DFT results

crystal	system	theory	remark	Bader charge on Ta for defect charge state q = +2 [e]
rhombohedral MoS₂	tantalum in an interstitial position (Taᵢ)	r2SCAN+rVV10	this charge state isn't settled	1.75